Calculated properties

HISS run on Li2O (P42/mnm), (100) surface, 10.7 Å film (remark: doubtful: it includes the strain energy of another functional's geometry) finished: surface energy = 0.92 J/m2
r2SCAN run on BaSc4Al5 (#123), (101) surface plane, d_slab = 13.6 Å finished: surface energy = 1.26 J/m2
SevenNet-l3i5 (machine-learned potential) run on Ba2AuN (R3m), (11-20) surface, 7.9 Å film finished: surface energy = 0.26 J/m2
PET-OMAD-S (machine-learned potential) run on La2AlSi (#38), (010) surface plane, d_slab = 6.7 Å finished: surface energy = 0.92 J/m2
MACE-MPA-0 (machine-learned potential) run on Mn2Pd3 (#139), (001) surface plane, d_slab = 15.5 Å (remark: not the ground state) finished: surface energy = 1.40 J/m2
HSE06 run on La3Au4Sn2 (C2/m), (010) surface, 9.4 Å film (remark: doubtful: it includes the strain energy of another functional's geometry) finished: surface energy = 1.07 J/m2
PET-MAD-S 1.6 (machine-learned potential) run on Ba8Ca (#139), (110) surface plane, d_slab = 9.0 Å finished: surface energy = 0.29 J/m2
MACE-MPA-0+D3(BJ) (machine-learned potential) run on CdO (#223), (111) surface plane, d_slab = 3.6 Å finished: surface energy = 0.63 J/m2; vs measured: CdO (Fm-3m): mean surface energy 0.5 J/m² (rough surface enthalpy from heat of dissolution of powder, heat of solution calorimetry)
HSE06 run on Ti2TaSi6 (C222), (001) surface, 6.5 Å film (remark: doubtful: it includes the strain energy of another functional's geometry) finished: surface energy = 2.29 J/m2
SCAN+rVV10 run on Sr2CdO3 (#164), (10-10) surface plane, d_slab = 15.4 Å (remark: doubtful: it includes the strain energy of another functional's geometry) finished: surface energy = 1.57 J/m2
r2SCAN run on TaNi5 (#65), (100) surface plane, d_slab = 3.6 Å finished: surface energy = 2.66 J/m2
PBEsol run on Na2ThAs2 (#164), (10-11) surface plane, d_slab = 6.9 Å finished: surface energy = 1.18 J/m2
r2SCAN+D3(BJ)+SOC run on La5RuSn2 (#55), (010) surface plane, d_slab = 6.2 Å (remark: doubtful: it includes the strain energy of another functional's geometry) finished: surface energy = 1.01 J/m2
HSE06 run on Tl2Cu2SnSe4 (#42), (110) surface plane, d_slab = 12.0 Å finished: surface energy = 0.11 J/m2
r2SCAN+SOC run on TiWN (I41md), (110) surface, 6.0 Å film finished: surface energy = 3.02 J/m2
HSE06 run on CrIrAl2 (#225), (110) surface plane, d_slab = 4.2 Å (remark: doubtful: it includes the strain energy of another functional's geometry) finished: surface energy = 1.82 J/m2
r2SCAN run on ordered Rb0.5K0.5ZnP (#164), (11-20) surface plane, d_slab = 8.1 Å finished: surface energy = 0.52 J/m2
HSE06 run on ordered Hf0.5Ti0.5Ag (#99), (110) surface plane, d_slab = 9.4 Å (remark: doubtful: it includes the strain energy of another functional's geometry) finished: surface energy = 1.73 J/m2
r2SCAN run on MnIr5 (#65), (010) surface plane, d_slab = 17.0 Å (remark: doubtful: it includes the strain energy of another functional's geometry) finished: surface energy = 2.98 J/m2
MS1 run on IrTe5 (#12), (010) surface plane, d_slab = 4.1 Å (remark: doubtful: it includes the strain energy of another functional's geometry) finished: surface energy = 0.33 J/m2
HSE06 run on tetragonal CsSrCl3, (100) surface plane, d_slab = 11.6 Å finished: surface energy = 0.23 J/m2
r2SCAN+SOC run on HfTiGe (#139), (001) surface plane, d_slab = 14.7 Å finished: surface energy = 1.87 J/m2
PBEsol run on Pd4Au3 (#71), (001) surface plane, d_slab = 9.9 Å finished: surface energy = 1.80 J/m2
HSE06 run on CaMgZn2Al (#119), (100) surface plane, d_slab = 12.6 Å (remark: doubtful: it includes the strain energy of another functional's geometry) finished: surface energy = 0.97 J/m2